Relaxed structures from a DFT study of Hf on Si's site near the interface of orthorhombic Hf0.5Zr0.5O2(100) on amorphous SiO2

They can include metastable forms and reference structures, such as a clean host or a free molecule. Learned potentials proposed many of the starting structures, and made any amorphous part.

A periodic cell (Hf26O174Si36Zr25, charge +4), relaxed in r2SCAN:
261
Lattice="11.3069 0 0 0.0483 11.343 0 0 0 25.8547" pbc="T T T"
O 8.552 5.873 0.065
O 2.83 5.975 0.058
O 9.633 7.95 0.087
O 11.217 10.196 0.063
O 6.697 1.082 0.201
O 0.338 6.822 0.162
O 4.901 7.682 0.273
O 7.231 8.829 0.311
O 2.462 10.941 0.312
O 9.272 1.917 0.368
O 4.816 4.123 0.399
Zr 2.347 1.853 0.978
Zr 9.052 4.104 1.039
Hf 1.051 5.03 0.97
Hf 3.591 9.414 1.177
Zr 4.582 5.832 1.308
Zr 11.283 8.551 1.258
Zr 6.817 10.713 1.297
Hf 10.438 0.588 1.441
Hf 5.854 2.777 1.364
Hf 8.158 7.393 1.48
O 4.19 1.594 1.784
O 1.89 8.453 1.808
O 8.775 10.74 1.757
O 10.896 3.736 1.861
O 6.51 6.223 1.901
O 1.988 3.396 2.448
O 5.285 10.098 2.428
O 0.904 1.084 2.457
O 7.615 3.327 2.47
O 3.064 5.592 2.59
O 9.848 7.937 2.606
O 8.819 5.614 2.65
O 4.141 7.917 2.711
O 11.014 10.228 2.707
O 6.433 1.037 2.769
O 0.608 6.238 2.844
O 5.211 4.088 2.982
O 7.443 8.701 3.016
O 2.981 10.71 2.992
O 9.76 1.629 3.114
Zr 0.213 2.857 3.639
Zr 2.394 7.353 3.633
Zr 4.572 0.533 3.653
Zr 6.998 5.125 3.698
Zr 9.242 9.716 3.751
Hf 7.92 1.827 4.042
Hf 3.377 4.098 4.008
Hf 10.256 6.328 4.045
Hf 5.623 8.605 4.013
Hf 1.229 10.896 3.998
O 3.467 2.012 4.463
O 10.325 4.271 4.535
O 5.793 6.558 4.508
O 1.219 8.813 4.49
O 8.061 11.123 4.551
O 0.488 1.291 5.043
O 7.265 3.57 5.085
O 2.732 5.829 5.091
O 9.538 8.113 5.091
O 5.038 10.361 5.068
O 1.649 3.57 5.246
O 6.142 1.318 5.35
O 8.443 5.845 5.257
O 3.902 8.103 5.303
O 10.697 10.4 5.292
O 4.657 4.27 5.706
O 0.187 6.553 5.702
O 6.929 8.838 5.723
O 2.476 11.102 5.705
O 9.154 2.041 5.767
Zr 2.291 1.821 6.301
Zr 9.09 4.105 6.325
Zr 4.553 6.357 6.3
Zr 0.049 8.652 6.29
Zr 6.83 10.921 6.313
Hf 10.348 0.658 6.625
Hf 8.101 7.444 6.615
Hf 3.639 9.705 6.647
Hf 5.836 2.913 6.675
Hf 1.339 5.149 6.656
O 6.409 6.256 7.129
O 4.12 1.769 7.229
O 10.932 4.011 7.189
O 1.891 8.629 7.174
O 8.659 10.868 7.199
O 0.811 1.147 7.604
O 7.608 3.463 7.738
O 3.108 5.684 7.683
O 9.871 7.983 7.667
O 5.404 10.26 7.743
O 8.773 5.719 7.879
O 4.249 8.009 7.899
O 11.014 10.235 7.857
O 6.513 1.187 7.992
O 1.973 3.418 7.963
O 0.728 6.323 8.335
O 9.759 1.791 8.442
O 5.223 4.006 8.421
O 7.5 8.581 8.367
O 3.063 10.872 8.379
Zr 6.925 5.258 8.929
Zr 2.466 7.447 8.882
Zr 9.194 9.772 8.892
Zr 4.735 0.683 8.983
Zr 0.163 2.931 8.978
Hf 1.215 10.88 9.135
Hf 10.204 6.466 9.209
Hf 5.691 8.729 9.305
Hf 7.921 1.969 9.352
Hf 3.416 4.072 9.358
O 5.689 6.679 9.7
O 1.255 8.823 9.771
O 10.363 4.447 9.881
O 3.561 2.013 10.037
O 8.275 11.307 10.011
O 0.647 1.26 10.113
O 2.725 5.85 10.251
O 9.619 8.205 10.271
O 7.293 3.733 10.413
O 8.412 6.016 10.424
O 10.7 10.434 10.383
O 5.004 10.483 10.427
O 6.193 1.468 10.631
O 3.834 8.239 10.578
O 1.631 3.557 10.669
O 4.676 4.36 11.049
O 6.997 9.02 10.957
O 0.134 6.706 11.053
O 2.261 10.909 11.058
O 9.157 2.249 11.15
Zr 2.185 1.592 11.541
Zr 9.006 4.324 11.536
Zr 4.45 6.428 11.475
Zr 0.068 8.79 11.457
Hf 9.996 0.482 11.688
Zr 6.82 11.027 11.719
Hf 1.198 5.268 11.846
Hf 8.194 7.586 11.845
Hf 3.669 9.758 12.016
Hf 5.893 3.075 12.097
O 6.376 6.42 12.169
O 10.866 4.024 12.469
O 0.285 1.491 12.582
O 1.959 8.65 12.669
O 8.503 11.173 12.666
O 2.942 5.904 12.814
O 9.838 8.237 12.854
O 3.476 0.745 12.964
O 8.762 5.843 13.027
O 10.972 10.338 12.97
O 6.089 1.298 13.14
O 7.407 3.858 13.226
O 4.611 7.811 13.17
O 5.275 10.366 13.189
Si 0.205 2.88 13.394
O 1.834 3.233 13.371
O 4.438 3.344 13.494
O 7.283 8.33 13.54
Si 6.086 7.29 13.594
Si 4.851 0.503 13.835
O 0.769 5.851 13.786
O 2.28 9.617 13.759
Si 10.235 9.313 14.023
Si 7.777 5.187 14.179
Si 2.248 6.106 14.337
Si 3.147 3.477 14.426
O 6.45 6.066 14.627
O 10.662 2.623 14.685
O 0.141 8.595 14.826
O 9.123 9.663 15.121
O 2.925 4.893 15.159
O 2.484 7.439 15.216
Si 1.679 8.821 15.175
O 4.79 0.627 15.449
O 2.957 2.339 15.537
O 8.632 4.975 15.52
O 0.223 0.291 15.763
Si 10.916 1.759 16.035
Si 4.19 1.809 16.439
O 9.431 7.379 16.414
O 1.775 9.73 16.496
O 5.232 3.057 16.591
Si 9.188 8.975 16.612
O 9.468 1.55 16.677
Si 9.409 5.789 16.709
O 0.591 2.694 16.9
O 10.863 5.111 16.909
Si 0.482 10.616 17.033
O 10.476 9.689 17.317
O 7.805 9.213 17.439
O 7.625 3.057 17.634
O 3.704 1.385 17.928
Si 6.12 3.534 17.872
Si 11.317 3.86 17.856
Si 8.904 2.198 18.044
O 8.719 5.545 18.135
O 6.147 5.133 18.18
O 0.621 0.267 18.319
O 10.068 3.162 18.656
O 1.198 4.337 18.818
Si 7.193 8.915 18.928
O 8.466 0.971 18.969
Si 7.403 5.786 19.014
O 5.553 2.732 19.154
O 5.602 9.076 19.24
O 7.427 7.365 19.276
Si 4.25 1.818 19.417
O 1.587 6.926 19.365
O 1.128 9.507 19.382
Si 0.532 10.944 19.808
Si 1.434 5.425 19.967
O 7.957 9.895 19.954
O 4.658 0.475 20.193
Si 1.769 8.298 20.209
Si 8.773 11.265 20.156
O 10.32 10.874 20.289
O 7.51 5.041 20.435
O 3.297 2.637 20.466
O 3.31 8.638 20.474
Si 4.892 8.761 20.676
O 2.798 5.159 20.791
O 1.281 0.302 21.024
O 0.214 5.385 21.037
Si 3.6 3.926 21.434
O 5.16 4.246 21.396
O 5.421 7.399 21.391
O 8.26 0.665 21.49
O 0.903 8.263 21.58
Si 6.703 4.53 21.733
Si 4.782 0.122 21.772
O 5.227 9.91 21.774
O 7.431 3.17 22.193
O 3.391 0.354 22.541
Si 1.796 0.532 22.532
O 5.871 1.059 22.508
Si 7.395 1.584 22.454
Hf 0.2 6.695 22.465
O 6.674 5.682 22.888
Si 5.634 6.925 22.922
O 3.187 3.781 23.011
O 1.409 1.998 23.136
O 1.68 6.431 23.645
O 4.244 6.534 23.658
O 9.982 6.667 23.675
O 1.236 10.837 23.651
O 6.238 8.152 23.819
O 8.138 1.384 23.883
Si 2.417 2.866 24.09
Si 2.927 6.891 24.543
O 3.33 1.865 24.988
O 2.901 8.437 25.091
Si 1.115 11.063 25.234
Si 7.906 1.921 25.343
Si 10.043 6.424 25.254
Si 5.868 8.684 25.27
O 1.736 3.581 25.453
O 10.621 4.829 25.584
O 7.387 3.416 25.697
O 5.215 10.119 25.663
O 0.554 1.185 25.764

A periodic cell (Hf26O174Si36Zr25), relaxed in r2SCAN:
261
Lattice="11.3069 0 0 0.0483 11.343 0 0 0 25.8547" pbc="T T T"
O 11.16 10.234 0.035
O 8.524 5.877 0.069
O 9.595 7.975 0.071
O 6.682 1.062 0.182
O 2.831 6.003 0.166
O 0.268 6.776 0.233
O 4.918 7.636 0.246
O 9.259 1.885 0.335
O 7.221 8.839 0.313
O 4.823 4.108 0.423
O 2.414 10.915 0.358
Hf 1.019 4.979 0.901
Zr 2.375 1.847 0.952
Zr 9.05 4.105 1.012
Hf 3.521 9.296 1.053
Zr 11.246 8.57 1.203
Zr 4.599 5.833 1.317
Zr 6.796 10.694 1.298
Hf 5.856 2.771 1.384
Hf 10.432 0.597 1.451
Hf 8.165 7.399 1.474
O 4.202 1.581 1.784
O 10.885 3.701 1.837
O 8.764 10.738 1.762
O 6.529 6.206 1.923
O 1.827 8.427 1.854
O 1.997 3.415 2.431
O 5.277 10.081 2.415
O 0.904 1.089 2.461
O 7.637 3.313 2.464
O 8.841 5.603 2.641
O 9.872 7.923 2.598
O 3.174 5.59 2.69
O 4.119 7.923 2.671
O 11.01 10.228 2.692
O 6.44 1.019 2.767
O 0.651 6.147 2.903
O 5.245 4.019 3.025
O 7.447 8.691 3.011
O 2.97 10.716 3.029
O 9.757 1.623 3.118
Zr 4.552 0.504 3.631
Zr 0.237 2.858 3.624
Zr 2.384 7.332 3.623
Zr 7.011 5.115 3.696
Zr 9.247 9.703 3.747
Hf 7.916 1.814 4.043
Hf 3.393 4.084 4.038
Hf 10.278 6.303 4.037
Hf 5.604 8.597 3.982
Hf 1.225 10.888 3.991
O 3.458 1.99 4.461
O 10.312 4.243 4.527
O 5.784 6.541 4.5
O 1.206 8.797 4.497
O 8.067 11.108 4.542
O 0.482 1.289 5.037
O 5.036 10.346 5.046
O 7.267 3.558 5.092
O 2.721 5.824 5.143
O 9.541 8.098 5.083
O 1.65 3.562 5.245
O 8.443 5.832 5.25
O 3.907 8.094 5.276
O 10.689 10.391 5.283
O 6.157 1.301 5.356
O 4.657 4.258 5.729
O 0.165 6.527 5.726
O 6.926 8.817 5.697
O 2.451 11.086 5.721
O 9.144 2.024 5.772
Zr 2.287 1.808 6.301
Zr 9.088 4.091 6.324
Zr 4.548 6.359 6.304
Zr 0.054 8.638 6.288
Zr 6.832 10.897 6.309
Hf 10.346 0.645 6.622
Hf 8.098 7.438 6.612
Hf 3.632 9.692 6.629
Hf 5.838 2.889 6.684
Hf 1.347 5.144 6.678
O 6.406 6.238 7.125
O 1.909 8.568 7.137
O 4.12 1.744 7.195
O 10.933 3.986 7.177
O 8.662 10.845 7.186
O 0.806 1.139 7.602
O 7.609 3.444 7.745
O 3.128 5.665 7.72
O 9.874 7.966 7.66
O 5.387 10.246 7.681
O 11.022 10.229 7.835
O 8.759 5.705 7.866
O 4.263 7.994 7.879
O 6.516 1.171 8.001
O 1.976 3.404 7.958
O 7.498 8.579 8.344
O 9.752 1.766 8.439
O 5.221 3.965 8.438
O 0.736 6.282 8.355
O 3.051 10.834 8.384
Zr 6.921 5.239 8.935
Zr 2.492 7.451 8.9
Zr 9.205 9.757 8.903
Zr 4.735 0.658 8.984
Zr 0.159 2.906 8.975
Hf 1.204 10.849 9.148
Hf 10.194 6.445 9.198
Hf 5.686 8.727 9.311
Hf 7.918 1.954 9.372
Hf 3.405 4.065 9.372
O 5.679 6.633 9.7
O 1.197 8.792 9.656
O 10.286 4.381 9.826
O 3.528 1.995 10.002
O 8.281 11.303 9.994
O 0.645 1.238 10.104
O 2.713 5.855 10.284
O 9.594 8.183 10.252
O 5.141 10.485 10.281
O 7.284 3.728 10.435
O 8.396 6.008 10.427
O 10.706 10.412 10.368
O 3.881 8.23 10.562
O 6.179 1.478 10.654
O 1.603 3.574 10.664
O 11.304 6.58 11.027
O 7.015 8.977 10.958
O 4.65 4.33 11.065
O 2.259 10.857 11.135
O 9.158 2.239 11.162
Zr 2.186 1.566 11.534
Zr 9.025 4.316 11.518
Zr 4.445 6.431 11.476
Zr 0.137 8.7 11.457
Hf 9.98 0.438 11.673
Zr 6.738 10.987 11.707
Hf 1.228 5.313 11.879
Hf 8.235 7.594 11.86
Hf 5.89 3.072 12.132
O 6.38 6.421 12.175
O 1.83 8.251 12.303
Hf 3.356 9.534 12.327
O 10.873 4.043 12.49
O 0.283 1.51 12.571
O 8.466 11.135 12.619
O 3.002 5.844 12.874
O 9.896 8.22 12.896
O 10.988 10.369 12.945
O 3.476 1.018 12.998
O 8.772 5.843 13.03
O 5.171 10.411 13.112
O 6.083 1.299 13.17
O 7.432 3.846 13.243
O 4.609 7.788 13.206
O 1.866 3.293 13.347
Si 0.25 2.896 13.38
O 4.523 3.477 13.591
Si 6.101 7.286 13.591
O 7.288 8.333 13.55
Si 4.797 0.521 13.816
O 0.786 5.897 13.803
Si 10.346 9.325 14.021
Si 7.79 5.184 14.17
O 2.703 9.9 14.187
Si 3.164 3.552 14.423
Si 2.262 6.168 14.362
O 6.473 6.067 14.636
O 10.811 2.633 14.737
O 0.304 8.76 14.837
O 9.197 9.645 15.111
O 2.878 4.929 15.216
O 2.522 7.491 15.234
Si 1.871 8.984 15.21
O 4.781 0.652 15.444
O 2.954 2.397 15.53
O 8.646 4.969 15.519
O 0.287 0.258 15.847
Si 11.009 1.74 16.068
Si 4.18 1.836 16.41
O 9.489 7.362 16.406
O 9.521 1.573 16.647
O 5.231 3.08 16.594
Si 9.212 8.957 16.59
Si 9.43 5.774 16.702
O 1.773 9.641 16.714
O 10.87 5.066 16.916
O 0.64 2.656 17.005
Si 0.491 10.556 17.112
O 7.8 9.167 17.393
O 10.434 9.69 17.376
O 7.639 3.059 17.585
O 3.701 1.421 17.912
Si 6.138 3.532 17.859
Si 11.32 3.844 17.895
Si 8.913 2.195 18
O 8.737 5.549 18.133
O 6.174 5.125 18.197
O 0.59 0.215 18.403
O 10.052 3.149 18.674
O 8.439 0.955 18.892
O 1.164 4.358 18.881
Si 7.195 8.905 18.889
Si 7.431 5.791 19.022
O 5.593 2.709 19.14
O 5.606 9.078 19.2
O 7.427 7.368 19.282
Si 4.256 1.837 19.397
O 1.599 6.935 19.455
O 0.907 9.444 19.587
O 7.955 9.9 19.904
Si 0.445 10.95 19.9
Si 1.364 5.439 20.043
Si 8.694 11.307 20.135
O 4.647 0.494 20.179
Si 1.762 8.306 20.31
O 3.313 2.668 20.441
O 3.294 8.781 20.374
O 10.237 11.002 20.402
O 7.537 5.07 20.458
Si 4.874 8.806 20.637
O 2.676 5.129 20.931
O 1.232 0.348 21.054
O 0.101 5.427 21.053
O 5.129 4.348 21.258
O 8.064 0.735 21.403
O 5.322 7.435 21.382
Si 3.6 3.927 21.457
Si 6.646 4.593 21.717
O 5.263 9.944 21.729
Si 4.743 0.136 21.761
O 1.088 8.18 21.772
O 7.324 3.222 22.22
O 3.344 0.288 22.506
O 5.767 1.116 22.536
Si 7.291 1.635 22.459
Si 1.769 0.576 22.556
Hf 0.25 6.629 22.584
O 6.563 5.724 22.88
Si 5.534 6.982 22.93
O 3.36 3.704 23.048
O 1.451 2.074 23.097
O 4.141 6.644 23.668
O 9.989 6.695 23.713
O 1.186 10.9 23.662
O 8.091 1.398 23.845
O 1.653 6.235 23.801
O 6.219 8.181 23.8
Si 2.494 2.844 24.12
Si 2.852 6.929 24.655
O 3.301 1.759 24.985
O 2.679 8.465 25.136
Si 7.886 1.904 25.333
Si 10.03 6.424 25.305
Si 5.863 8.662 25.283
Si 1.098 11.081 25.255
O 1.79 3.584 25.441
O 10.578 4.786 25.532
O 5.182 10.092 25.634
O 7.382 3.402 25.68
O 0.547 1.207 25.778

A periodic cell (Hf26O174Si36Zr25, charge +3, net moment 1 μB), relaxed in r2SCAN:
261
Lattice="11.3069 0 0 0.0483 11.343 0 0 0 25.8547" pbc="T T T"
O 2.721 5.97 0.031
O 11.016 10.311 0.041
O 10.921 5.5 0.056
O 9.792 7.877 0.06
O 6.712 1.1 0.17
O 4.635 7.778 0.196
O 9.283 1.971 0.323
O 7.154 8.782 0.273
O 2.325 10.717 0.274
O 4.827 4.224 0.404
Zr 2.379 1.789 0.963
Zr 9.062 4.131 1.091
Hf 1.262 4.915 1.216
Zr 11.318 8.684 1.234
Hf 5.849 2.842 1.344
Zr 4.571 5.955 1.262
Zr 6.83 10.746 1.282
Hf 10.43 0.642 1.423
Hf 3.614 9.529 1.358
Hf 8.157 7.416 1.468
O 1.91 8.354 1.686
O 8.77 10.75 1.729
O 4.227 1.606 1.789
O 10.919 3.65 1.774
O 6.49 6.289 1.877
O 7.658 3.375 2.438
O 0.901 1.069 2.464
O 1.982 3.362 2.486
O 3.027 5.559 2.506
O 5.345 10.12 2.486
O 8.818 5.66 2.596
O 9.889 7.966 2.555
O 11.038 10.226 2.644
O 6.469 1.077 2.734
O 4.133 7.923 2.727
O 0.603 6.232 2.78
O 5.238 4.076 2.993
O 7.474 8.666 2.995
O 2.999 10.729 2.969
O 9.747 1.629 3.111
Zr 4.655 0.58 3.701
Zr 0.192 2.835 3.673
Zr 6.998 5.146 3.709
Zr 2.392 7.344 3.67
Zr 9.257 9.717 3.748
Hf 3.416 4.078 4.031
Hf 10.254 6.351 4.037
Hf 5.65 8.606 4.048
Hf 1.228 10.92 4.017
Hf 7.927 1.831 4.057
O 1.229 8.82 4.41
O 3.481 2.016 4.452
O 10.313 4.282 4.469
O 5.791 6.552 4.49
O 8.054 11.115 4.514
O 0.478 1.299 5.042
O 2.757 5.82 5.047
O 7.263 3.582 5.064
O 9.547 8.117 5.062
O 5.034 10.366 5.06
O 1.658 3.568 5.231
O 8.46 5.852 5.22
O 10.723 10.402 5.244
O 6.142 1.316 5.314
O 3.914 8.099 5.283
O 0.229 6.556 5.631
O 9.154 2.038 5.747
O 4.657 4.26 5.701
O 6.941 8.829 5.689
O 2.471 11.101 5.676
Zr 2.293 1.827 6.331
Zr 9.077 4.106 6.341
Zr 4.555 6.365 6.333
Zr 0.056 8.654 6.301
Zr 6.834 10.917 6.339
Hf 8.101 7.442 6.638
Hf 10.339 0.652 6.653
Hf 5.828 2.905 6.703
Hf 1.337 5.145 6.672
Hf 3.634 9.705 6.652
O 10.931 3.999 7.141
O 6.415 6.235 7.101
O 1.906 8.581 7.098
O 4.125 1.745 7.183
O 8.672 10.834 7.156
O 0.818 1.135 7.593
O 9.897 7.957 7.632
O 7.612 3.447 7.724
O 3.112 5.677 7.667
O 5.403 10.242 7.684
O 11.019 10.235 7.821
O 1.972 3.411 7.943
O 8.76 5.708 7.851
O 4.259 7.996 7.867
O 6.522 1.174 7.965
O 0.727 6.283 8.312
O 7.504 8.566 8.324
O 9.756 1.768 8.406
O 5.211 3.97 8.412
O 3.051 10.839 8.363
Zr 2.494 7.443 8.908
Zr 9.203 9.746 8.92
Zr 4.752 0.652 9.005
Zr 0.168 2.902 8.989
Zr 6.926 5.234 8.957
Hf 10.202 6.431 9.21
Hf 1.21 10.838 9.163
Hf 5.687 8.715 9.328
Hf 7.926 1.942 9.383
Hf 3.406 4.038 9.4
O 1.189 8.778 9.626
O 5.679 6.622 9.676
O 10.29 4.369 9.812
O 3.525 1.98 9.998
O 8.273 11.289 9.955
O 0.635 1.234 10.096
O 9.598 8.169 10.233
O 2.71 5.84 10.257
O 5.129 10.475 10.283
O 7.288 3.714 10.415
O 8.401 5.992 10.419
O 10.706 10.399 10.361
O 3.883 8.217 10.535
O 6.18 1.462 10.63
O 1.608 3.556 10.659
O 7.027 8.968 10.931
O 4.658 4.32 11.047
O 11.312 6.561 11.013
O 9.163 2.218 11.138
O 2.237 10.837 11.119
Zr 9.018 4.298 11.528
Zr 4.431 6.424 11.477
Zr 0.146 8.685 11.462
Zr 2.182 1.54 11.555
Hf 9.997 0.42 11.683
Zr 6.736 10.966 11.716
Hf 1.219 5.289 11.894
Hf 8.237 7.58 11.868
Hf 5.878 3.052 12.144
O 6.369 6.423 12.153
O 1.847 8.225 12.272
Hf 3.356 9.532 12.355
O 10.866 4.012 12.494
O 0.286 1.487 12.565
O 8.47 11.116 12.596
O 3.005 5.809 12.866
O 9.905 8.201 12.883
O 10.999 10.342 12.938
O 3.474 0.938 12.987
O 8.761 5.826 13.02
O 5.196 10.376 13.119
O 6.076 1.273 13.152
O 7.425 3.834 13.222
O 4.598 7.782 13.187
Si 0.235 2.863 13.398
O 1.855 3.251 13.355
O 7.283 8.326 13.532
O 4.495 3.422 13.566
Si 6.092 7.281 13.581
Si 4.807 0.484 13.826
O 0.794 5.865 13.803
Si 10.359 9.298 14.025
Si 7.777 5.17 14.167
O 2.7 9.865 14.195
Si 3.154 3.5 14.436
Si 2.273 6.125 14.368
O 6.457 6.054 14.614
O 10.777 2.561 14.734
O 0.32 8.712 14.817
O 9.214 9.634 15.105
O 2.882 4.883 15.215
O 2.546 7.449 15.224
Si 1.879 8.932 15.219
O 4.792 0.618 15.446
O 2.951 2.339 15.532
O 8.63 4.941 15.507
O 0.279 0.2 15.871
Si 10.984 1.679 16.078
Si 4.186 1.797 16.42
O 9.483 7.337 16.352
O 5.222 3.055 16.575
Si 9.212 8.926 16.578
O 9.506 1.517 16.678
Si 9.424 5.757 16.68
O 1.776 9.568 16.725
O 10.86 5.035 16.879
O 0.626 2.604 16.994
Si 0.497 10.486 17.12
O 7.799 9.144 17.373
O 10.44 9.626 17.386
O 7.632 3.078 17.559
Si 6.127 3.545 17.828
O 3.727 1.386 17.929
Si 11.316 3.816 17.857
Si 8.888 2.2 18
O 6.159 5.145 18.132
O 8.734 5.572 18.117
O 0.659 0.073 18.443
O 10.049 3.146 18.658
O 1.2 4.348 18.798
O 8.358 1.002 18.919
Si 7.196 8.911 18.872
Si 7.406 5.801 18.974
O 5.572 2.766 19.138
O 5.61 9.137 19.185
O 7.378 7.37 19.281
Si 4.275 1.842 19.404
O 1.725 6.93 19.436
O 0.726 9.333 19.854
O 7.987 9.89 19.882
Si 0.404 10.906 19.949
Si 1.363 5.434 19.951
Si 8.649 11.332 20.133
O 4.706 0.534 20.228
O 3.269 8.915 20.336
O 7.487 5.05 20.402
Si 1.802 8.265 20.36
O 10.204 11.123 20.417
O 3.306 2.641 20.458
Si 4.855 8.876 20.6
O 11.291 5.501 20.827
O 2.522 5.038 21.011
O 1.226 0.344 21.057
O 5.047 4.424 21.272
O 5.231 7.469 21.338
O 7.969 0.698 21.42
Si 3.551 3.894 21.476
Si 6.597 4.604 21.661
O 5.263 9.957 21.747
Si 4.743 0.151 21.801
O 1.31 7.923 21.882
O 7.242 3.23 22.194
O 3.326 0.265 22.536
Si 1.751 0.557 22.55
Si 7.248 1.646 22.46
Hf 0.177 6.469 22.468
O 5.737 1.109 22.648
O 6.572 5.77 22.815
Si 5.494 6.973 22.845
O 3.386 3.631 23.093
O 1.433 2.039 23.157
O 4.089 6.479 23.54
O 1.512 5.649 23.616
O 9.857 6.531 23.584
O 1.125 10.861 23.634
O 8.119 1.48 23.828
O 6.024 8.177 23.814
Si 2.499 2.785 24.162
Si 2.719 6.388 24.331
O 2.236 8.078 24.631
O 0.938 8.081 24.897
O 3.301 1.678 25.023
Si 9.812 6.432 25.161
Si 1.01 11.058 25.215
Si 7.903 1.964 25.314
Si 5.738 8.702 25.293
O 1.84 3.516 25.548
O 7.39 3.449 25.704
O 5.149 10.161 25.735
O 0.564 1.196 25.774
O 8.441 5.824 25.828
